1. VSe2H in R3m: PET-OMAD-S+D3(BJ) (machine-learned potential) (remark: without LO-TO splitting) top optical phonon 1231 cm-1
2. 1T-zirconium ditelluride in P-3m1: r2SCAN+rVV10 lattice constant a 3.984 Å, lattice constant c 6.743 Å; vs experiment: a = 3.95, c = 6.63 Å (octahedral, metal-rich sample)
3. intermetallic La2ZnGa3Al4 in P-4m2, mercury substitutional on gallium (5-fold site), substitution level 1/12: DFT-PBEsol substitution energy -0.07 eV
4. intermetallic Ag2Al7 in P-31m, (11-20) surface, 10.2 Å thick layer: MGGAC work function 4.27 eV
5. Ti4MoC5 in R-3m, Zr substituting for Ti (site 1 of 2), 25% Zr: DFT-HSE06 density of states within about 0.4 eV of the Fermi level 0.187 states/eV per atom
6. calcium magnesium antimonide CaMgSb2 in Pmmn, (100) surface, 8.7 Å thick layer: r2SCAN+D3(BJ) (remark: doubtful: it includes the strain energy of another functional's geometry) surface energy 0.82 J/m2
7. intermetallic Sr2PdZn5 in P21/m, gallium substitutional on zinc (3-fold site), substitution level 1/20: optB88-vdW (remark: doubtful: it includes the strain energy of another functional's geometry) substitution energy -0.22 eV
8. UAsS in I4/mmm: PBEsol+SOC (remark: doubtful) density of states within about 0.2 eV of the Fermi level 1.304 states/eV per atom, largest spin moment on one atom 1.421 μB, largest orbital moment on one atom, in size 1.825 μB; vs experiment: UAsS (P4/nmm): ordered moment = 1.14 μB (for U, neutron diffraction)